DFT results

- RbKP₆ (P4/mcc, No. 124): PBEsol (remark: doubtful) orientationally averaged effective hole mass (harmonic average) 0.448 m₀
- RbInBiH (R3m, No. 160): r2SCAN (remark: doubtful: the gap is so narrow that the bands may be inverted) orientationally averaged effective hole mass (harmonic average) 0.047 m₀
- CaAl2S4 (I422), -1.6% uniaxial strain along [100]: LDA (remark: doubtful) orientationally averaged effective hole mass (harmonic average) 1.066 m₀
- indium oxide (In₂O₃) (C2/m, No. 12), +3% equibiaxial strain in (001), other strain components zero: PBEsol (remark: doubtful) orientationally averaged effective hole mass (harmonic average) 2.344 m₀
- Y₂CuAgSe₄ (Pm, No. 6), +2.4% equibiaxial strain in (001), other strain components zero: PBEsol orientationally averaged effective hole mass (harmonic average) 0.395 m₀, strain energy E_s 11.96 meV atom⁻¹, avg. in-plane stress (+ = tension) 3.285 GPa
- Mg₃HgSe₄ (Pmm2, No. 25), with the lattice vectors of Cd₃HgSe₄: HSE06 (remark: doubtful) orientationally averaged effective hole mass (harmonic average) 0.712 m₀
- PbSiCl6 (Fm-3m): TASK (remark: doubtful) orientationally averaged effective hole mass (harmonic average) 1.958 m₀
- wurtzite cadmium selenide, +2.25% [112̄0]/[0001] shear strain: GAM orientationally averaged effective hole mass (harmonic average) 0.185 m₀, strain energy E_s 0.635 meV atom⁻¹, tangential stress 0.273 GPa [experiment: unstrained CdSe (P63mc): hole mass = 0.6 m_e]
- Pb₄CdS₃Se₂ (I4mm, No. 107): r2SCAN orientationally averaged effective hole mass (harmonic average) 0.245 m₀
- Ag₂MgSiO₄ (I4̄, No. 82), P = 4 GPa: PBEsol orientationally averaged effective hole mass (harmonic average) 2.256 m₀
- Ca4MgTe5 (R-3m), at 1.5 GPa: PBEsol orientationally averaged effective hole mass (harmonic average) 0.328 m₀
- Na₂ScBiSe₂S₂ (P2/m, No. 10), +1.5% (001) biaxial strain: LAK orientationally averaged effective hole mass (harmonic average) 0.455 m₀, median ħω of optical transitions 4.821 eV